monoclinic hafnium oxide (P21/c), La-N pair (LaHf–NO), charge -1, spin 1/2, on the O site with 4 Hf at a mean 2.20 Å, about C1 symmetry, nucleus: Hf with 6 O at 2.05 to 2.24 Å and 1 N at 2.24 Å, 2.24 Å from the atom with the most spin | HSE (remark: this charge is never the stable one; the isotropic part lacks core polarization) | A_iso(¹⁷⁷Hf) -17.9 MHz | dipolar ¹⁷⁷Hf hyperfine coupling constant T (A∥ = a_iso + 2T) -0.93 MHz